Computed values

ScInS2 (#194)
functional: DFT (PBEsol)
volume: 21.4 Å³/atom